When Cs₂CdBr₆ in #10 is calculated with DFT-r2SCAN, the electronic permittivity by r2SCAN is 3.86.
When Sr3BN3 in P4/mmm is calculated with DFT-r2SCAN, the electronic permittivity by r2SCAN is 5.11.
When CaSbO₂I in #11 is calculated with DFT-r2SCAN, the electronic permittivity by r2SCAN is 4.43.
When ordered BeTe₀.₂₅Se₀.₇₅ in #160 is calculated with DFT-r2SCAN, the electronic permittivity by r2SCAN is 5.97.
We ran DFT-r2SCAN on LiI·H₂O in #63 and found that its electronic permittivity by r2SCAN is 3.17.
When tetragonal CsPb₂Cl₅ is calculated with DFT-r2SCAN, the electronic permittivity by r2SCAN is 3.79.
When TaO(AsO₄) in #62 is calculated with DFT-r2SCAN, the electronic permittivity by r2SCAN is 3.54.
When delafossite AgInO₂ in #166 is calculated with DFT-r2SCAN, the electronic permittivity by r2SCAN is 5.08.